[r2SCAN ΔSCF on r2SCAN+rVV10 geometries] pristine monoclinic HfO2(-111), surface O atom (bonded to 2 Hf, and to Si of the adsorbate; 0.1 Å above the adsorbate-free surface's top heavy atom) beside reacted SiMe3F (split into C3H9Si (on O) and F (on Hf)), coverage 0.76 per nm² (remark: its lab check passed, but had no case like this; other products may be lower): core-level O 1s binding energy (from the vacuum level of the adsorbate-free surface, calibrated to one measured line) = 536.31 eV, core-level O 1s binding-energy shift (relative to the substrate's own line) = 0.82 eV, initial-state part of the O 1s shift (relative to the substrate's own line) = 0.18 eV, final-state (screening) part of the O 1s shift (relative to the substrate's own line) = 0.64 eV